Simulation summary

LaGeS3 (P21/c) by HSE06 → calculated band gap 2.90 eV
CuNi9Sc2 (P4/mmm) by r2SCAN → Bader volume averaged over Sc sites 9.2 Å³, Bader volume averaged over Ni sites 12.6 Å³, Bader volume averaged over Cu sites 10.8 Å³
MoCaLiO4Cl (P21/m) by r2SCAN → energy above hull (E_hull) 57 meV atom⁻¹, cohesive energy 5.27 eV per atom, crystallographic density D_x 2.78 g/cm^3
Zn11CrZr (C2/m) by r2SCAN → mean Bader charge on zirconium atoms 1.45 e, mean Bader charge on chromium atoms 0.42 e, mean Bader charge on zinc atoms -0.17 e
Li2Fr2GeO4 (P-1) by r2SCAN + spin-orbit coupling → valence-band spin-splitting energy 0.00 meV, spin-splitting coefficient α_VB 0.00 eV Å, magnitude of the conduction-band spin splitting 0.00 meV, CB spin-splitting coefficient α 0.00 eV Å
MgInGa (F-43m) by r2SCAN → ε″ (interband, 3 eV) 22, ε″ (interband, 5 eV) 3.0
Ni9NbSc2 (P4/mmm) by r2SCAN → K 181 GPa
CaYCu2 (Fm-3m) by r2SCAN → λ at the reflectance dip 420 nm, reflectance at the dip 29 %